Crystal	Symmetry	Functional	Remark	Energy of mixing from MnSc2S2Se2 and MnAl2S2Se2 in the P1 structure [meV/atom]
MnScAlS2Se2	P1	DFT (PBEsol)	doubtful: the cell and its end members may not have kept one structure	8.019